DFT results

| crystal | system | theory | remark | shortest interatomic distance from Ga [Å] |
|---|---|---|---|---|
| interstitially incorporated Ga in amorphous Si2N2O | charge +3, mean over cells' lowest sites | r2SCAN meta-GGA | this method missed its lab check; a learned potential made the glass; the guest binds to a flaw of the glass in some cells | 1.80 |